First-principles data

trimethylsilylated α-cristobalite SiO₂(101) (2.4 OSiMe3/nm², 2.4 OH/nm²), O atom (bonded to C and Si of the surface; accepting an H bond from O) of reacted atomic O (turned into CH3O (with CH3 from the slab, on Si)), areal coverage of 0.61 per square nanometer by HSE06 ΔSCF on r2SCAN+rVV10 geometries (remark: its lab check passed, but had no case like this; one of several forms of this termination; other products may be lower) -> binding energy E_b of the oxygen 1s level with respect to the vacuum level of the surface without adsorbates (calibrated to one measured line) 537.33 eV, O 1s CLS relative to the substrate component 0.10 eV
hydroxyl-covered (0001) face of alpha-Al₂O₃ bearing 15.3 bridged OH groups per square nanometre, surface O atom (bonded to 2 Al, and to Zn of the adsorbate; accepting an H bond from O; 0.1 Å below the adsorbate-free surface's top heavy atom) beside the adsorbed product of the step O-H* + ZnEt2 → O-ZnEt* + C2H6, areal coverage of 0.73 per square nanometer by HSE06 ΔSCF on r2SCAN+rVV10 geometries (remark: its lab check passed, but had no case like this; the product may have lower forms) -> binding energy E_b of the oxygen 1s level with respect to the vacuum level of the surface without adsorbates (calibrated to one measured line) 533.37 eV, O 1s CLS relative to the substrate component -0.78 eV
fluorinated (1̄11) face of monoclinic-phase HfO₂ carrying 18.3 fluorine atoms per square nanometer, O atom (bonded to C, and to Hf of the surface) of intact adsorbed HCOOH, areal coverage of 0.76 per square nanometer by r2SCAN ΔSCF on r2SCAN+rVV10 geometries (remark: its lab check passed, but had no case like this; the surface is metastable, as it has a lower form; a bond of the surface opens) -> binding energy E_b of the oxygen 1s level with respect to the vacuum level of the surface without adsorbates (calibrated to one measured line) 539.73 eV, O 1s CLS relative to the substrate component 1.90 eV, initial-state part of BE(O 1s) − BE(substrate O 1s) 0.47 eV, final-state (screening) contribution to the O 1s binding energy shift from the substrate line 1.43 eV